Simulation summary

When tetragonal KLaO6Ru2 (space group I-42m, tetragonal) (-0.75% (001) biaxial strain) is calculated with LAK, the mean density of states in a window of roughly ±0.2 eV centred on EF is 0.271 states/eV per atom, the spin polarisation in the vicinity of the Fermi level is -87.84 % and the maximum local spin moment is 1.429 μ_B.
When monoclinic AgCu4 (space group C2/m, monoclinic) (-1% (100) biaxial strain) is calculated with LDA, the mean density of states in a window of roughly ±0.2 eV centred on EF is 0.289 states/eV per atom.